Computed values

CaLi6Te4 [P42/nmc]; optB86b-vdW; ρ: 3.32 g cm⁻³; energy relative to the most stable decomposition products: 84 meV/atom
Sc6HfSe8 [P4332]; r2SCAN; ρ: 5.64 g cm⁻³; energy relative to the most stable decomposition products: 57 meV/atom; E_coh: 5.18 eV per atom; electronic density of states at the Fermi level N(E_F): 0.24 per eV per atom
ordered SnSe0.75S1.25 [Cm]; r2SCAN+rVV10; ρ: 4.94 g cm⁻³; energy relative to the most stable decomposition products: 8 meV/atom; E_coh: 3.60 eV per atom
GeMnTe2 [R-3m]; r2SCAN; ρ: 6.13 g cm⁻³; energy relative to the most stable decomposition products: 94 meV/atom; E_coh: 3.15 eV per atom